First-principles data

Q: What does PBE give for a neutral S vacancy (site 2 of 3) in Ga4SeS3 in P3m1 (under -0.8% of biaxial strain in the (0001) plane, 32-atom cell, from the pure elements) (remark: doubtful: it includes the strain energy of another functional's geometry)?
A: The defect formation enthalpy ΔHf is 2.80 eV.

Task: estimate the r2SCAN+D3(BJ) result for a neutral vanadium antisite on the Hf site (site 2 of 2) in VTiHf₂O₈ in P1, triclinic (36-atom cell, from the pure elements) (remark: doubtful: it includes the strain energy of another functional's geometry).
Answer: defect formation enthalpy ΔHf 3.17 eV

Q: What does PBE give for Nb at the Zr position in ordered Hf₀.₅Zr₀.₅ in P-6m2, hexagonal (under +2% of biaxial strain in the (0001) plane, 1 in 18) (remark: doubtful: it includes the strain energy of another functional's geometry)?
A: The substitution energy is 0.56 eV.

Q: What does LDA give for Al substituting for Mg in zinc-blende MgSe in F-43m (12.5% Al) (remark: doubtful)?
A: The total spin magnetic moment of the cell is 0.000 μB and the largest on-site spin moment is 0.000 μB.

Q: What does PBE+D3(BJ) give for a neutral As monovacancy (site 4 of 4) in In₃As₂Sb in Pm, monoclinic (24-atom cell, from the pure elements) (remark: doubtful: it includes the strain energy of another functional's geometry)?
A: The defect formation enthalpy ΔHf is 2.29 eV.

Task: estimate the r2SCAN result for the (10-10) surface of AlInO3 in P63/mmc (11.4 Å film).
Answer: IP 5.71 eV

Task: estimate the PBEsol result for an In₃NiPd(11-20) slab in P3m1, trigonal (4.4 Å film).
Answer: mean density of states in a window of roughly ±0.2 eV centred on EF 0.518 states/eV per atom

Measurements on Li3Sb (α, Na3As type, P63/mmc) find an ionisation energy of 3.9 eV (photoemissive threshold).
Q: What does TPSS give for a Li₃Sb(110) slab in Fm-3m, cubic (13.9 Å film)?
A: The IP is 3.90 eV.

Task: estimate the PBEsol result for Mn at the Ti position in TaTiC₂ in P4/mmm, tetragonal (1 in 8).
Answer: mean density of states in a window of roughly ±0.4 eV centred on EF 0.344 states/eV per atom, spin polarization P close to the Fermi level 0.88 %, total spin magnetic moment of the cell 1.417 μB and largest on-site spin moment 1.811 μB

Q: What does LDA give for the (110) surface of AlBAs2 in C2/m (7.0 Å film)?
A: The vacuum work function is 4.97 eV.

Task: estimate the r2SCAN result for a B₃As₂Sb(11-20) slab in P3m1, trigonal (3.5 Å film).
Answer: computed bandgap 1.37 eV

Task: estimate the CHGNet 0.3.0 (machine-learned potential) result for V₂ScK₂CsO₈ in P-3m1, trigonal.
Answer: Debye characteristic temperature from elastic data 334.3 K

Task: estimate the SevenNet-l3i5 (machine-learned potential) result for the (100) surface of BaCa5 in C2/m (9.8 Å film).
Answer: surface energy γ 0.18 J/m^2

Q: What does WC give for a Bi₂O₂Se(101) slab in I4/mmm, tetragonal (11.1 Å film) (remark: doubtful: it includes the strain energy of another functional's geometry)?
A: The surface energy γ is 0.50 J/m^2.

Task: estimate the LDA result for a neutral Zr-on-Hf antisite in HfZrO4 in P21/c (36-atom cell).
Answer: avg. 1NN radial relaxation around the defect (+ outward, − inward) 0.018 Å and maximum host-atom displacement 0.022 Å

Task: estimate the PBEsol result for a neutral Ag antisite on the Au site in AgAu in R-3m, rhombohedral (32-atom cell) (remark: doubtful).
Answer: mean density of states in a window of roughly ±0.4 eV centred on EF 0.276 states/eV per atom

Q: What does r2SCAN give for a Mg₃HgS₂Se₂(11-20) slab in P3m1, trigonal (10.4 Å film)?
A: The nearest-neighbor distance averaged over all atoms is 2.467 Å, the slab thickness between the outermost nuclei is 8.799 Å and the separation of the closest pair of atoms is 2.345 Å.

As measured, TiO2 (Pbca) has a formation enthalpy of -941.8 kJ/mol, or -3.254 eV/atom (brookite, 298 K).
Task: estimate the SevenNet-0 (machine-learned potential) result for brookite (TiO₂).
Answer: enthalpy of formation -3.08 eV per atom

Task: estimate the PBE result for F at the O position (next to 2 Ge and 1 Zr) in TiZr₂GeO₈ in Pmmm, orthorhombic (1 in 24).
Answer: substitution energy -0.56 eV

Q: What does r2SCAN give for a neutral Au antisite on the Pt site in L12 Au₃Pt (32-atom cell)?
A: The avg. 1NN radial relaxation around the defect (+ outward, − inward) is 0.016 Å and the maximum host-atom displacement is 0.016 Å.

Task: estimate the PBE result for a NiCdO₂(11-20) slab in P3m1, trigonal (9.8 Å film).
Answer: vacuum work function 4.09 eV

Task: estimate the r2SCAN result for ScIn2Al3Mg3O12 in Cm (remark: doubtful).
Answer: reciprocal of the direction-averaged inverse hole effective mass 2.363 m_0

Task: estimate the HSE06@PBE result for PtHfS₂Se₂ in Pm, monoclinic.
Answer: computed direct gap Eg,dir 1.409 eV

Task: estimate the r2SCAN result for Zr substituting for Ba in Ba2NaOsO6 in Fm-3m (1 in 8).
Answer: largest on-site spin moment 0.809 μB

Task: estimate the r2SCAN result for LaLu5Sc2O12 in Cm.
Answer: mean interatomic distance between scandium and its 4 nearest neighbouring atoms 2.048 Å

As measured, GaP (F-43m) has a formation enthalpy of -100.2 kJ/mol (zincblende, 298 K).
Q: What does PET-OMAD-S (machine-learned potential) give for zinc-blende GaP?
A: The enthalpy of formation is -0.40 eV per atom.

Q: What does PBEsol give for Nb₂LiKO₆ in R3, rhombohedral?
A: The volume per atom is 12.4 Å^3/atom.

Q: What does PBEsol give for KHgAs in P63/mmc?
A: The enthalpy of formation is -0.36 eV per atom.

Task: estimate the HSE06 result for OsRuAl4 in C2/m.
Answer: computed direct gap Eg,dir 1.168 eV

Q: What does r2SCAN+rVV10 give for a GaInAlPSb₂(110) slab in C222₁, orthorhombic (17.2 Å film)?
A: The IP is 4.69 eV.

Q: What does PBE give for a half-Heusler CoZrSb(110) slab (10.8 Å film)?
A: The conduction band minimum below the vacuum level is 3.92 eV.

Q: What does r2SCAN+rVV10 give for Sb at the S position (site 2 of 3) in Mg₇S₆Se in Imm2, orthorhombic (8.33% Sb)?
A: The computed maximum gap around the Fermi energy is 1.489 eV and the computed energy separation between the highest filled and lowest empty states is 0.292 eV.